O_i defect in amorphous Ga-Zn oxide, cation ratio Ga:Zn = 1:2, at a site where it rests at charge 0 as a peroxide ion, with O bonded to Zn at 1.97 Å, Ga at 2.21 Å, Zn at 2.24 Å, and O bonded to Zn at 1.93 Å, Zn at 2.00 Å
functional: DFT (r2SCAN)
remark: a learned potential made the glass; not checked against measurements, and a related check on crystals missed; one site in one model; includes a lasting rearrangement of the glass
transition level ε(0/2-) measured from the VBM: 0.27 eV